Computed values

Within vdW-DF-cx, the neutral Au vacancy in Al5AuIrLa [No. 44] (relative to the pure elements, supercell of 32 atoms) (remark: doubtful: it includes the strain energy of another functional's geometry) is found to have a ΔE_f of 1.80 eV. Within DFT (PBEsol), a neutral Sr self-interstitial in InPd2Sr [No. 166] (relative to the pure elements, supercell of 32 atoms) is found to have a ΔE_f of 0.93 eV. Within rev-vdW-DF2, the neutral C vacancy (site 1 of 6) in WNb3Si2C6 [No. 156] (relative to the pure elements, supercell of 36 atoms) (remark: doubtful: it includes the strain energy of another functional's geometry) is found to have a ΔE_f of 1.17 eV. A neutral Pt vacancy (next to 4 Pd and 8 Pt) in Pt6PdSn [P4/mmm] (32-atom cell, from the pure elements) was studied in HSE06 hybrid DFT (remark: doubtful: it includes the strain energy of another functional's geometry), where its ΔE_f equals 1.68 eV. A neutral Ca vacancy in CaPdCd [Pnma] (24-atom cell, from the pure elements) was studied in HSE06 hybrid DFT (remark: doubtful: it includes the strain energy of another functional's geometry), where its ΔE_f equals 2.55 eV. A neutral Ga vacancy in InGa2AlAs4 [Amm2] (64-atom cell, from the pure elements) was studied in DFT (PBEsol) (remark: doubtful), where its ΔE_f equals 3.06 eV. A neutral Te self-interstitial in TiTe [No. 109] (36-atom simulation cell, Te-rich chemical potentials) was studied in r2SCAN meta-GGA, where its ΔE_f equals 5.40 eV. Within HSE06 hybrid DFT, neutral antisite Te on the Zn sublattice (next to 2 Se and 2 Te) in ordered ZnS0.25Se0.25Te0.5 [No. 25] (relative to the pure elements, supercell of 32 atoms) is found to have a ΔE_f of 3.73 eV. The neutral O vacancy (site 5 of 8) in Ti2NbHfO8 [No. 25] (relative to the pure elements, supercell of 24 atoms) was studied in MACE-MPA-0 (machine-learned potential), where its ΔE_f equals 5.21 eV. Neutral antisite S on the Se sublattice in PtCs2SSe [No. 44] (relative to the pure elements, supercell of 35 atoms) was studied in r²SCAN+D3(BJ) (remark: doubtful: it includes the strain energy of another functional's geometry), where its ΔE_f equals -0.17 eV. The neutral Ge vacancy (site 5 of 8) in ordered GeS0.125Se0.375Te0.5 [No. 6] (relative to the pure elements, supercell of 32 atoms) was studied in DFT-LDA (remark: doubtful: it includes the strain energy of another functional's geometry), where its ΔE_f equals 0.90 eV. Neutral antisite Fe on the Ga sublattice in Ga2Fe3Mn3 [No. 47] (relative to the pure elements, supercell of 32 atoms) was studied in DFT (PBEsol) (remark: doubtful), where its ΔE_f equals 0.52 eV. Within HSE06 hybrid DFT, the neutral Se vacancy (site 3 of 3) in ordered GeS0.5Se0.5 [No. 156] (relative to the pure elements, supercell of 48 atoms) (remark: doubtful: it includes the strain energy of another functional's geometry) is found to have a ΔE_f of 1.98 eV. Within MS-PBEl, a neutral Ru vacancy in RuRh3 [Pm-3m] (32-atom cell, Rh-rich) (remark: doubtful: it includes the strain energy of another functional's geometry) is found to have a ΔE_f of 1.44 eV. A neutral Ca-on-Sn antisite in Ca3Al4Sn2 [P31m] (54-atom cell, from the pure elements) was studied in r²SCAN+D3(BJ)-ATM, where its ΔE_f equals 2.67 eV. Within DFT-LDA, neutral antisite Co on the Pd sublattice in GaPdCoTi [No. 119] (relative to the pure elements, supercell of 32 atoms) (remark: doubtful: it includes the strain energy of another functional's geometry) is found to have a ΔE_f of 0.39 eV. A neutral Zn self-interstitial in Zn5PtLa6 [No. 12] (relative to the pure elements, supercell of 36 atoms) was studied in HSE06 hybrid DFT (remark: doubtful: it includes the strain energy of another functional's geometry), where its ΔE_f equals 0.83 eV. A neutral Al-on-Ga antisite (site 3 of 3) in GaAlPSb [P3m1] (48-atom cell, from the pure elements) was studied in DFT (PBEsol), where its ΔE_f equals -0.05 eV. Within HSE06 hybrid DFT, neutral C in an interstitial position in RuNb3 [No. 225] (relative to the pure elements, supercell of 32 atoms) (remark: doubtful: it includes the strain energy of another functional's geometry) is found to have a ΔE_f of 0.27 eV. Within r²SCAN+rVV10, a neutral La self-interstitial in AuPt3La2Si4 [No. 115] (relative to the pure elements, supercell of 30 atoms) is found to have a ΔE_f of 4.83 eV. Within DFT (PBEsol), the neutral Cu vacancy in InCuPt2 [No. 139] (relative to the pure elements, supercell of 32 atoms) is found to have a ΔE_f of 0.82 eV. Within DFT-LDA, the neutral Mg vacancy in Ag2Au5Mg [No. 12] (relative to the pure elements, supercell of 32 atoms) (remark: doubtful: it includes the strain energy of another functional's geometry) is found to have a ΔE_f of 3.05 eV. Neutral antisite Ti on the Mo sublattice (8-fold site) in Mo2TaTi [No. 99] (relative to the pure elements, supercell of 32 atoms) was studied in r²SCAN+D3(BJ) (remark: doubtful: it includes the strain energy of another functional's geometry), where its ΔE_f equals 0.14 eV. Within HSE06 hybrid DFT, a neutral Sr vacancy (site 2 of 2) in Sr3TiAl2O9 [P-3m1] (45-atom cell, from the pure elements) (remark: doubtful: it includes the strain energy of another functional's geometry) is found to have a ΔE_f of 10.89 eV.